crystal, space group, case, method, D(E) averaged from about 0.4 eV below to about 0.4 eV above E_F [states/eV per atom]
TaNbO4, I41, "neutral O vacancy (site 4 of 4), 24-atom cell", DFT-PBEsol, 0.257
Ti₃NbAl₂C₂, "P3m1, No. 156", -, rSCAN, 0.362
TaNb3P4, Cm, "W substituting for Ta (site 2 of 2), 1 in 4", r2SCAN+SOC, 0.257
YZrHCl, "R3m, No. 160", -, DFT-PBEsol, 0.887